Relaxed structures from a DFT study of Si on Al's site at the perfect basal screw dislocation in AlN (P63mc)

They can include metastable forms and reference structures, such as a clean host or a free molecule. Learned potentials proposed many of the starting structures, and made any amorphous part.

The defect in the dipole's cell (Al287N288Si, net moment 1 μB), relaxed in r2SCAN:
576
Lattice="16.2484 -14.9327 1.5532 16.1962 14.9327 -1.5536 0 0 12.4276" pbc="T T T"
N 22.733 7.161 -0.566
Al 10.129 7.771 -0.627
N 11.927 7.19 -0.45
Al 11.919 10.268 -0.508
Al 11.946 5.293 -0.377
Al 22.753 5.261 -0.381
Al 20.939 7.764 -0.405
N 15.531 9.672 -0.384
N 20.94 9.664 -0.426
Al 17.327 10.256 -0.355
N 17.328 7.184 -0.319
Al 15.533 7.775 -0.346
N 17.321 12.153 -0.313
Al 15.527 12.742 -0.322
N 15.546 4.697 -0.234
N 20.962 4.687 -0.222
Al 17.34 5.287 -0.209
N 11.929 2.197 -0.131
Al 15.532 2.798 -0.059
N 17.316 2.203 0.015
N 3.78 2.195 0.144
Al 20.941 2.781 0.064
Al 29.149 2.825 0.057
N 15.549 -0.287 0.167
Al 11.955 0.295 0.185
Al 17.336 0.304 0.177
N 22.713 2.2 0.218
N 17.347 -2.778 0.323
Al 15.557 -2.182 0.29
N 20.932 -0.301 0.29
N 11.961 -2.789 0.37
Al 20.944 -2.195 0.42
N 10.194 -0.306 0.366
Al 22.719 0.313 0.413
Al 10.174 -2.19 0.513
Al 7.448 2.783 0.497
N 10.169 -5.274 0.628
Al 22.755 -4.681 0.612
N 22.737 -2.785 0.598
N 7.447 4.679 0.56
Al 25.447 5.312 0.645
N 26.377 -5.261 0.867
Al 26.364 -2.157 0.89
N 26.379 -0.238 0.877
Al 9.229 5.274 0.942
N 9.216 7.172 0.912
Al 23.647 7.769 0.946
Al 6.538 -4.678 0.963
N 6.523 -2.779 0.971
N 28.159 -2.761 1.094
Al 12.834 7.781 1.108
N 12.83 9.679 1.059
Al 20.027 10.253 1.138
Al 4.731 -2.202 1.17
Al 28.179 0.284 1.219
N 9.179 2.189 1.248
N 12.853 4.696 1.208
N 23.728 4.681 1.202
N 14.629 7.19 1.208
N 20.027 7.18 1.169
Al 18.231 7.77 1.224
N 18.23 9.668 1.195
Al 14.628 10.257 1.165
N 14.625 12.151 1.215
Al 18.224 12.738 1.25
N 4.718 -0.305 1.349
N 31.777 -0.292 1.336
Al 6.482 0.319 1.29
Al 14.643 5.291 1.296
Al 20.044 5.283 1.316
Al 1.124 0.297 1.402
Al 12.841 2.801 1.41
N 18.249 4.694 1.358
N 14.625 2.204 1.505
Al 18.234 2.792 1.549
N 14.696 -12.734 1.56
Al 18.253 -12.137 1.636
N 20.016 2.198 1.634
N 28.313 2.169 1.577
Al 26.645 2.959 1.596
Al 14.647 0.304 1.702
Al 4.688 2.8 1.743
N 12.917 -10.216 1.832
N 18.268 -10.238 1.792
Al 14.709 -9.628 1.79
N 12.867 -0.295 1.755
N 18.24 -0.292 1.751
Al 20.031 0.301 1.81
Al 23.69 2.767 1.78
Al 20.059 -9.645 1.896
N 14.677 -7.737 1.886
Al 18.264 -7.158 1.911
N 18.259 -5.265 1.922
Al 14.67 -4.663 1.914
N 14.66 -2.773 1.857
Al 12.866 -2.189 1.897
Al 18.25 -2.188 1.871
Al 9.221 0.278 1.912
N 6.439 2.171 1.912
N 20.054 -7.753 2
Al 12.891 -7.126 1.953
N 12.877 -5.247 1.99
Al 20.055 -4.68 1.999
N 20.04 -2.786 1.969
N 23.665 -0.275 2.027
N 9.238 -2.779 2.111
N 26.488 4.775 2.086
Al 6.511 5.263 2.101
N 9.252 -7.744 2.164
Al 23.671 -7.174 2.216
N 23.673 -5.273 2.183
Al 9.252 -4.677 2.202
Al 23.654 -2.177 2.155
Al 25.462 -4.664 2.397
N 25.451 -2.758 2.419
Al 25.446 0.324 2.431
N 7.459 -5.264 2.499
Al 7.454 -2.19 2.511
N 10.163 4.685 2.546
N 22.724 7.178 2.54
Al 10.128 7.769 2.478
Al 11.919 10.26 2.602
N 3.82 -2.784 2.725
Al 29.077 -2.196 2.68
N 7.497 -0.295 2.707
N 25.395 2.214 2.656
Al 11.946 5.293 2.729
Al 22.737 5.286 2.742
N 11.927 7.19 2.656
Al 20.93 7.771 2.701
N 15.53 9.671 2.725
N 20.936 9.67 2.681
N 29.092 -0.307 2.77
Al 10.157 2.801 2.789
N 17.327 7.184 2.786
Al 15.532 7.774 2.761
Al 17.326 10.256 2.752
N 17.32 12.152 2.795
Al 15.525 12.74 2.787
N 2.024 -0.296 2.938
Al 3.808 0.305 2.947
Al 30.878 0.29 2.906
N 15.545 4.696 2.87
N 20.954 4.691 2.885
Al 17.339 5.286 2.893
N 11.928 2.197 2.975
Al 15.534 2.797 3.043
Al 15.597 -12.138 3.147
N 17.319 2.203 3.112
Al 29.167 2.814 3.141
N 17.369 -12.738 3.166
Al 20.93 2.785 3.173
N 15.593 -10.238 3.323
N 15.55 -0.286 3.272
Al 11.955 0.295 3.292
Al 17.339 0.304 3.28
N 3.783 2.194 3.255
N 22.694 2.193 3.34
N 20.964 -10.235 3.45
Al 12.054 -9.569 3.438
Al 17.381 -9.642 3.357
Al 15.578 -7.146 3.444
N 17.349 -2.777 3.427
Al 15.559 -2.181 3.397
N 20.935 -0.305 3.395
N 11.993 -7.697 3.516
N 17.366 -7.749 3.454
N 15.567 -5.256 3.467
Al 17.362 -4.67 3.47
N 11.963 -2.786 3.478
Al 20.946 -2.199 3.525
N 10.194 -0.306 3.474
Al 22.72 0.305 3.533
Al 20.964 -7.17 3.571
N 20.963 -5.274 3.565
Al 11.969 -4.674 3.559
Al 10.175 -2.19 3.621
Al 7.447 2.783 3.605
N 22.755 -7.771 3.742
Al 10.181 -7.15 3.702
N 10.173 -5.259 3.738
Al 22.756 -4.68 3.714
N 22.742 -2.783 3.694
N 7.446 4.679 3.667
Al 25.438 5.325 3.71
N 26.375 -5.265 3.971
Al 26.363 -2.172 4.005
N 26.378 -0.271 4.009
Al 9.229 5.272 4.048
N 9.216 7.17 4.019
Al 6.534 -4.67 4.072
N 6.521 -2.773 4.079
Al 23.64 7.78 4.055
N 28.158 -2.776 4.207
Al 12.834 7.778 4.216
N 12.83 9.673 4.168
Al 20.023 10.256 4.246
Al 4.729 -2.2 4.278
Al 28.16 0.291 4.312
N 12.852 4.695 4.314
N 23.701 4.69 4.302
N 14.629 7.188 4.315
N 20.02 7.185 4.275
Al 18.226 7.773 4.33
N 18.227 9.669 4.303
Al 14.625 10.259 4.273
N 14.617 12.156 4.323
Al 6.481 0.319 4.399
N 9.179 2.189 4.356
Al 14.643 5.289 4.402
Al 20.03 5.288 4.421
Al 18.221 12.74 4.357
N 4.717 -0.304 4.458
N 31.776 -0.297 4.452
Al 1.12 0.297 4.513
Al 12.841 2.8 4.515
Al 26.428 2.851 4.48
N 18.238 4.694 4.463
N 14.626 2.205 4.609
N 28.178 2.199 4.582
N 14.72 -12.742 4.681
N 19.995 2.194 4.729
Al 18.221 2.793 4.652
Al 18.257 -12.139 4.752
Al 14.648 0.304 4.808
N 12.939 -10.225 4.938
N 18.271 -10.239 4.904
Al 14.716 -9.63 4.902
N 12.868 -0.294 4.862
N 18.235 -0.295 4.856
Al 20.024 0.296 4.914
Al 4.686 2.8 4.854
Al 23.656 2.758 4.902
Al 20.06 -9.646 5.005
N 14.683 -7.737 4.995
Al 18.265 -7.159 5.02
N 18.258 -5.266 5.029
Al 14.671 -4.664 5.024
N 14.661 -2.774 4.964
Al 12.867 -2.188 5.006
Al 18.249 -2.191 4.977
Al 9.221 0.277 5.019
N 6.438 2.171 5.021
N 20.055 -7.754 5.105
Al 12.894 -7.131 5.072
N 12.879 -5.249 5.104
Al 20.054 -4.685 5.105
N 20.038 -2.792 5.071
N 23.647 -0.301 5.134
N 26.445 4.691 5.115
N 9.237 -2.776 5.22
Al 6.511 5.261 5.209
N 9.239 -7.724 5.268
Al 23.669 -7.179 5.321
N 23.669 -5.281 5.286
Al 9.25 -4.674 5.312
Al 23.647 -2.195 5.264
Al 25.458 -4.677 5.503
N 25.443 -2.778 5.526
Al 25.422 0.307 5.548
N 7.455 -5.254 5.606
Al 7.453 -2.189 5.62
N 22.712 7.184 5.642
Al 10.129 7.765 5.585
N 25.333 2.183 5.727
N 10.163 4.685 5.654
Al 11.919 10.259 5.708
N 3.818 -2.782 5.832
Al 29.068 -2.186 5.784
N 7.496 -0.294 5.815
Al 11.947 5.291 5.836
Al 22.715 5.29 5.835
N 11.927 7.187 5.764
Al 20.923 7.776 5.808
N 15.528 9.673 5.832
N 20.932 9.673 5.788
N 29.073 -0.287 5.872
Al 10.157 2.801 5.896
N 17.325 7.185 5.894
Al 15.531 7.776 5.868
Al 17.323 10.258 5.859
N 17.315 12.155 5.903
Al 15.52 12.746 5.892
N 2.021 -0.296 6.048
Al 30.859 0.297 6.01
N 15.542 4.696 5.978
N 20.931 4.691 5.987
Al 17.335 5.287 6.001
Al 3.805 0.305 6.056
N 11.929 2.197 6.082
N 17.312 2.202 6.218
Al 15.529 2.798 6.15
Al 29.067 2.802 6.2
N 17.364 -12.739 6.281
Al 15.589 -12.138 6.264
Al 20.891 2.785 6.271
N 15.595 -10.24 6.437
N 15.548 -0.288 6.38
Al 11.955 0.295 6.399
Al 17.335 0.302 6.386
N 3.777 2.195 6.365
N 22.626 2.166 6.415
Al 12.008 -9.62 6.518
Al 17.379 -9.644 6.469
N 17.348 -2.78 6.534
Al 15.557 -2.183 6.505
N 20.912 -0.319 6.5
N 20.963 -10.235 6.56
N 17.366 -7.75 6.563
N 11.975 -7.728 6.617
Al 15.577 -7.151 6.554
N 15.567 -5.26 6.576
Al 17.361 -4.673 6.578
N 11.962 -2.786 6.585
Al 20.938 -2.209 6.632
N 10.194 -0.305 6.581
Al 22.696 0.282 6.634
Al 20.961 -7.175 6.679
N 20.957 -5.282 6.672
Al 11.967 -4.675 6.667
Al 10.174 -2.191 6.729
Al 7.448 2.783 6.712
N 22.754 -7.773 6.849
Al 10.173 -7.156 6.807
N 10.171 -5.262 6.847
Al 22.75 -4.695 6.818
N 22.728 -2.807 6.795
N 7.446 4.679 6.775
Al 25.419 5.28 6.77
N 26.376 -5.27 7.078
Al 26.355 -2.189 7.108
N 26.363 -0.303 7.106
N 9.216 7.171 7.127
Al 6.531 -4.67 7.181
N 6.52 -2.772 7.188
Al 9.229 5.272 7.156
Al 23.64 7.766 7.156
N 28.157 -2.775 7.314
Al 12.834 7.777 7.323
N 12.83 9.672 7.274
Al 4.728 -2.2 7.385
Al 28.129 0.288 7.421
N 12.853 4.695 7.423
N 23.669 4.678 7.38
N 14.629 7.188 7.423
N 20.02 7.186 7.384
Al 18.226 7.774 7.438
N 18.227 9.671 7.41
Al 14.624 10.262 7.379
Al 20.023 10.256 7.354
N 14.614 12.161 7.429
Al 6.481 0.318 7.505
N 9.179 2.19 7.463
Al 14.643 5.289 7.511
Al 20.025 5.289 7.529
Al 18.221 12.741 7.462
N 4.717 -0.304 7.564
N 31.763 -0.287 7.557
Al 1.11 0.299 7.619
Al 12.841 2.8 7.623
Al 26.352 2.808 7.584
N 18.233 4.695 7.571
N 14.626 2.205 7.719
N 28.129 2.191 7.693
N 14.654 -12.735 7.772
N 19.975 2.191 7.838
Al 18.208 2.794 7.761
Al 18.249 -12.139 7.864
Al 14.647 0.303 7.916
Al 23.585 2.727 7.944
N 12.904 -10.238 8.033
N 18.269 -10.241 8.015
Al 14.687 -9.642 8.001
N 12.867 -0.295 7.969
N 18.226 -0.298 7.964
Al 20.014 0.292 8.02
Al 4.688 2.8 7.96
Al 20.058 -9.647 8.114
N 14.672 -7.747 8.099
Al 18.262 -7.162 8.129
N 18.255 -5.269 8.138
Al 14.666 -4.67 8.131
N 14.658 -2.778 8.071
Al 12.865 -2.189 8.113
Al 18.246 -2.193 8.085
Al 9.221 0.278 8.126
N 6.439 2.171 8.128
N 20.053 -7.756 8.215
Al 12.88 -7.15 8.17
N 12.874 -5.262 8.209
Al 20.052 -4.689 8.213
N 20.033 -2.798 8.181
N 23.6 -0.354 8.232
N 26.42 4.665 8.2
N 9.236 -2.78 8.328
Al 6.511 5.263 8.317
N 9.235 -7.754 8.363
Al 23.668 -7.182 8.429
N 23.665 -5.285 8.396
Al 9.248 -4.68 8.42
Al 23.63 -2.222 8.367
Al 25.456 -4.686 8.61
N 25.435 -2.793 8.632
Al 25.37 0.297 8.611
N 7.454 -5.264 8.712
Al 7.453 -2.191 8.728
N 25.147 2.095 8.651
Al 10.129 7.768 8.694
N 10.164 4.686 8.761
N 22.72 7.173 8.751
Al 11.921 10.259 8.814
N 3.818 -2.782 8.94
Al 29.065 -2.181 8.89
N 7.497 -0.295 8.922
Al 11.947 5.292 8.944
Al 22.722 5.276 8.93
N 11.927 7.189 8.872
Al 20.93 7.77 8.916
N 15.529 9.674 8.938
N 20.935 9.669 8.895
N 29.061 -0.274 8.984
Al 10.158 2.802 9.004
N 17.327 7.186 9.003
Al 15.532 7.776 8.976
Al 17.325 10.258 8.966
N 17.318 12.155 9.009
Al 15.524 12.747 8.995
N 2.021 -0.294 9.149
Al 30.848 0.303 9.118
N 15.544 4.696 9.087
N 20.932 4.691 9.094
Al 17.337 5.287 9.112
Al 3.806 0.305 9.16
N 11.929 2.197 9.19
N 17.314 2.203 9.334
Al 15.53 2.798 9.261
Al 29.012 2.82 9.3
N 17.333 -12.735 9.385
Al 15.543 -12.14 9.361
Al 20.868 2.786 9.38
N 15.576 -10.243 9.539
N 15.547 -0.289 9.488
Al 11.955 0.296 9.506
Al 17.335 0.302 9.496
N 3.776 2.195 9.467
N 22.584 2.16 9.516
Al 11.979 -9.634 9.61
Al 17.366 -9.647 9.572
N 17.346 -2.781 9.644
Al 15.556 -2.184 9.612
N 20.9 -0.323 9.61
N 20.964 -10.235 9.667
N 17.359 -7.753 9.67
N 11.967 -7.74 9.723
Al 15.57 -7.155 9.656
N 15.564 -5.263 9.682
Al 17.358 -4.674 9.685
N 11.96 -2.793 9.691
Al 20.933 -2.209 9.74
N 10.195 -0.306 9.688
Al 22.683 0.28 9.722
Al 20.961 -7.174 9.788
N 20.956 -5.281 9.782
Al 11.96 -4.683 9.77
Al 10.174 -2.191 9.835
Al 7.449 2.783 9.818
Al 25.441 5.195 9.84
Al 10.163 -7.184 9.91
Al 22.749 -4.696 9.93
N 22.724 -2.808 9.914
N 7.447 4.679 9.882
N 22.755 -7.771 9.959
N 10.166 -5.281 9.954
N 26.375 -5.266 10.189
Al 26.358 -2.197 10.199
N 26.366 -0.313 10.182
N 9.216 7.172 10.235
Al 6.536 -4.679 10.289
N 6.522 -2.779 10.295
Al 9.229 5.274 10.264
Al 23.656 7.743 10.263
N 28.159 -2.776 10.418
Al 12.835 7.78 10.431
N 12.831 9.676 10.383
Al 4.73 -2.202 10.492
Al 28.112 0.283 10.529
N 12.853 4.696 10.53
N 23.695 4.661 10.482
N 14.629 7.189 10.53
N 20.026 7.182 10.493
Al 18.231 7.771 10.546
N 18.23 9.669 10.516
Al 14.626 10.262 10.486
Al 20.026 10.252 10.461
N 14.619 12.161 10.535
Al 6.481 0.319 10.611
N 9.18 2.189 10.57
Al 14.644 5.29 10.618
Al 20.038 5.286 10.642
Al 18.224 12.74 10.569
N 4.718 -0.305 10.669
N 31.771 -0.286 10.653
Al 1.117 0.3 10.72
Al 12.841 2.801 10.731
N 18.243 4.695 10.682
N 14.626 2.205 10.827
N 14.61 -12.726 10.888
N 28.109 2.25 10.891
Al 18.218 2.793 10.878
Al 18.247 -12.137 10.96
Al 14.647 0.303 11.023
N 19.99 2.196 10.967
Al 23.633 2.748 10.951
N 12.885 -10.23 11.14
N 18.266 -10.239 11.116
Al 14.68 -9.642 11.101
N 12.867 -0.296 11.076
N 18.23 -0.295 11.074
Al 20.019 0.298 11.132
Al 4.688 2.801 11.063
Al 20.056 -9.646 11.219
N 14.666 -7.747 11.206
Al 18.261 -7.16 11.233
N 18.256 -5.267 11.245
Al 14.665 -4.668 11.235
N 14.658 -2.777 11.178
Al 12.864 -2.19 11.218
Al 18.246 -2.19 11.193
Al 9.221 0.278 11.233
N 6.439 2.171 11.233
N 20.052 -7.754 11.323
Al 12.878 -7.143 11.265
N 12.872 -5.26 11.312
Al 20.053 -4.684 11.322
N 20.035 -2.791 11.295
N 23.621 -0.322 11.336
N 9.237 -2.781 11.433
N 26.455 4.703 11.356
Al 6.511 5.264 11.423
N 9.252 -7.807 11.479
Al 23.67 -7.175 11.538
N 23.67 -5.275 11.507
Al 9.249 -4.681 11.523
Al 23.634 -2.206 11.472
Si 26.622 2.974 11.469
N 25.242 2.094 11.605
Al 25.46 -4.67 11.721
N 25.443 -2.766 11.744
Al 25.401 0.252 11.676
N 7.462 -5.279 11.818
Al 7.454 -2.191 11.833
N 10.164 4.686 11.868
N 3.82 -2.784 12.046
Al 29.073 -2.181 11.99
N 7.497 -0.295 12.028
N 29.078 -0.272 12.07
Al 10.158 2.802 12.11
Al 30.873 0.297 12.218
N 2.023 -0.294 12.254
Al 3.809 0.305 12.266
N 17.345 -12.734 12.481
Al 15.564 -12.133 12.45
N 15.577 -10.236 12.638
Al 12.044 -9.59 12.73
Al 17.37 -9.644 12.675
N 20.964 -10.234 12.771
N 17.36 -7.75 12.775
N 11.976 -7.723 12.835
Al 15.572 -7.15 12.76
N 15.565 -5.259 12.787
Al 17.359 -4.671 12.791
Al 20.963 -7.17 12.893
N 20.962 -5.274 12.888
Al 11.964 -4.677 12.875
Al 10.167 -7.169 13.007
N 22.756 -7.769 13.065
